Simulation summary

With ωB97M-V//ωB97X-D3(BJ), we obtain for the gas-phase EI fragmentation SiF3(NH2) + e⁻ → [SiF2(NH2)]⁺ + F + 2e⁻ (remark: not checked against measurements) a thermochemical threshold at 0 K of 14.48 eV.